Calculated properties

KLi4Ti4Ga6 in P4/mmm, (001) surface | r2SCAN+rVV10 | surface formation energy 0.2 J m⁻²